We ran optB88-vdW//rev-vdW-DF2 on CH3OH* → CH3* + OH* on Ir(211) (remark: not checked against measurements) and found that its reaction energy for separately adsorbed reactants and products is -1.12 eV.
We ran r2SCAN+rVV10//rev-vdW-DF2 on the C2H6(a) → 2 CH3(a) step on a tetragonal MoSi2(112) slab with Si termination (remark: not checked against measurements) and found that its reaction energy for separately adsorbed reactants and products is -1.47 eV.
When the reaction Mo(C6H6)2* → Mo(cyclo[CCHCHCHCHCH])(C6H6)* + H* on Mo/N-terminated β-Mo2N(001) is calculated with optB88-vdW//rev-vdW-DF2 (remark: this method puts whole depositions too far uphill), the reaction energy for separately adsorbed reactants and products is -2.89 eV.
When the reaction Si-O + H2O → Si-OH + H-O of one molecule with one Si-O bond in CH2-bridged OSG (SiCOH) with CH2 at 25% of the bridging sites (modeled as Si32C16O48H32) (lowest located in a site search for this bond type) is calculated with PBE0-D3(BJ) on r2SCAN+rVV10 geometries (remark: the same calculation in r2SCAN+rVV10 missed its lab check on reaction energies; the glass is a bond-switching model), the ΔEr with respect to the isolated gas molecule and the empty glass host (exothermic if < 0) is -0.34 eV.
We ran HSE06-D3(BJ)//r2SCAN+rVV10 on the reaction O-H* + MoOCl4 → O-MoOCl3* + HCl at a full inhibitor layer of bis(dimethylamino)dimethylsilane (bound by SiMe2(NMe2)2 + H* → SiC4H12N* + C2H7N; 2.1 per nm²) on a-SiO2 slab with 4.1 surface OH per nm² (supercell area of 1.45 nm²) (remark: not checked against measurements; one patch of a glass that a learned potential made; the slab has a lower form) and found that its energy of the separated products relative to the separated reactants is 0.23 eV.
When the reaction Cl* + H* → HCl(g) (recombinative desorption) at the two atoms of one dimer (Si-Cl and Si-H) on otherwise uncovered Si(001)-2×1 surface, one Ga atom buried just below the reacting site (surface supercell of 2.36 nm²) is calculated with HSE06-D3(BJ)//r2SCAN+rVV10 (remark: not checked against measurements), the net reaction energy to the desorbed, separated products is 2.76 eV.
We ran RPBE//rev-vdW-DF2 on the reaction Ru(hfac)* + H* → Ru* + Hhfac* on Ru(0001) (Hhfac: hexafluoroacetylacetone (enol), hfac: hexafluoroacetylacetonate) (remark: this method puts whole depositions too far uphill) and found that its reaction energy for separately adsorbed reactants and products is 0.18 eV.
We ran r2SCAN+rVV10//rev-vdW-DF2 on the Ni(CH2CHCH2)2 + O → Ni(CH2CHCH2)(CH2CHCH) + OH reaction with all species adsorbed on Ni(111) (remark: this method puts whole depositions too far uphill) and found that its reaction energy for separately adsorbed reactants and products is -0.49 eV.
When the reaction (EtCp)* → cyclo[C(CHCH3)CHCHCHCH]* + H* on Ni-terminated δ-Ni2Si(100) (axes b < a < c) is calculated with RPBE//rev-vdW-DF2 (remark: not checked against measurements), the reaction energy for separately adsorbed reactants and products is 0.12 eV.
When the loss of one F atom from adsorbed SiF2N(CH3)2 to the Co/Si-terminated CoSi(100) surface, leaving SiFN(CH3)2* and F* is calculated with RPBE//rev-vdW-DF2 (remark: not checked against measurements), the reaction energy for separately adsorbed reactants and products is 0.84 eV.
We ran RPBE//rev-vdW-DF2 on nickel–ligand bond scission Ni(CH3N(CH3)CH2CHN(CH3)CH3)* → Ni* + CH3N(CH3)CH2CHN(CH3)CH3* on Al/Ni-terminated NiAl(110) (remark: this method puts whole depositions too far uphill) and found that its reaction energy for separately adsorbed reactants and products is 0.74 eV.
We ran rev-vdW-DF2 on r2SCAN+rVV10 geometries on the reaction Si-O + HF → Si-F + H-O of one molecule with one Si-O bond in OSG network (SiCOH) of composition Si27C18O45H54 with 1.5 silicon atoms per CH3 group (mean of representative bonds, n = 3) (remark: the same calculation in r2SCAN+rVV10 missed its lab check on reaction energies; the glass is a bond-switching model) and found that its ΔEr with respect to the isolated gas molecule and the empty glass host (exothermic if < 0) is -0.27 eV.
When the loss of one I atom from adsorbed SiHI3 to the Ni/Si-terminated NiSi(111) surface, leaving SiHI2* and I* is calculated with optB88-vdW//rev-vdW-DF2 (remark: not checked against measurements), the reaction energy for separately adsorbed reactants and products is -1.60 eV.
When the reaction H2 → H* + H* on 1 ML H(fcc)/Co(0001) (supercell area of 0.84 nm²) is calculated with r2SCAN+rVV10 (remark: not checked against measurements), the ΔE, separated reactants → adsorbed products is 1.11 eV.
When ZnF_ads + H_ads → Zn_ads + HF_ads on the (110) surface of molybdenum is calculated with RPBE//rev-vdW-DF2 (remark: this method puts whole depositions too far uphill), the reaction energy for separately adsorbed reactants and products is 1.21 eV.
When the reaction TiBr* → Ti* + Br* on Si-terminated C54-TiSi2(111) precovered with 8.8 Si per nm² (A = 1.36 nm²) is calculated with r2SCAN+rVV10//rev-vdW-DF2 (remark: this method puts whole depositions too far uphill), the reaction energy for separately adsorbed reactants and products is 0.80 eV.
When the loss of one F atom from adsorbed Al(CH3)2ClF to the Al/Rh-terminated RhAl(110) surface, leaving Al(CH3)2Cl* and F* is calculated with r2SCAN+rVV10//rev-vdW-DF2 (remark: this method puts whole depositions too far uphill), the reaction energy for separately adsorbed reactants and products is 0.44 eV.
We ran r2SCAN on r2SCAN+rVV10 geometries on the reaction Si-O + NH3 → Si-NH2 + H-O of one molecule with one Si-O bond in amorphous phase of Si4O5N2 (mean of representative bonds, n = 3) (remark: the same calculation in r2SCAN+rVV10 missed its lab check on reaction energies; a learned potential made the glass; at some sites the attacked bond doesn't fully break) and found that its ΔEr with respect to the isolated gas molecule and the empty glass host (exothermic if < 0) is 1.83 eV.
We ran optB88-vdW//r2SCAN+rVV10 on the reaction [C4H8O]H* + Hf(NMe2)4 → [C4H8O]Hf(NMe2)3* + HNMe2 (Hf(NMe2)4 = tetrakis(dimethylamido)hafnium) at a full inhibitor layer of butanal (bound by butanal + H* → C4H9O*; 3.0 per nm²), less one molecule per cell, on hydroxylated m-ZrO2(-111) slab carrying 4.5 bridging OH per nm² (supercell area of 1.33 nm²) (remark: not checked against measurements) and found that its ΔE, separated reactants → adsorbed products is -1.70 eV.
When the elementary step SiH3N(C(CH3)(NCH3))(CH3)* → SiH2N(C(CH3)(NCH3))(CH3)* + H* on the (111) surface of copper is calculated with optB88-vdW//rev-vdW-DF2 (remark: not checked against measurements), the reaction energy for separately adsorbed reactants and products is -0.68 eV.
When the reaction HfCl4 → HfCl3* + Cl* at a full inhibitor layer of aniline (bound by aniline + OH* → C6H6N* + H2O; 3.8 per nm²) on amorphous RuO2 film on Ru(0001) bearing 3.8 OH/nm² (model of the native oxide on Ru) (supercell area of 1.57 nm²) is calculated with optB88-vdW//r2SCAN+rVV10 (remark: not checked against measurements; its electronic state is in doubt; one patch of a glass that a learned potential made; other bonds change too), the ΔE, separated reactants → adsorbed products is -0.65 eV.
When the reaction Hf(OtBu)4 → C16H35HfO4* + H* (by C-H scission; Hf(OtBu)4 = tetrakis(tert-butoxo)hafnium) at a full inhibitor layer of ethanol (bound by EtOH → C2H5O* + ½ H2; 6.7 per nm²) on W(110) (clean surface) (supercell area of 1.48 nm²) is calculated with rev-vdW-DF2//r2SCAN+rVV10 (remark: not checked against measurements; a product has no bond to the surface, and might desorb), the ΔE, separated reactants → adsorbed products is 1.32 eV.
We ran r2SCAN+rVV10//rev-vdW-DF2 on the dissociation of adsorbed CpH into adsorbed Cp and H on the Si-terminated NbSi2(10-12) surface (remark: not checked against measurements) and found that its reaction energy for separately adsorbed reactants and products is 0.02 eV.
We ran r2SCAN+rVV10//rev-vdW-DF2 on the transfer of an acetylacetonate ligand from Rh(acac)(CO)2* to the Rh(111) surface, leaving Rh(CO)2* (acac: acetylacetonate) (remark: this method puts whole depositions too far uphill; the slab's lower magnetic state isn't used) and found that its reaction energy for separately adsorbed reactants and products is 0.13 eV.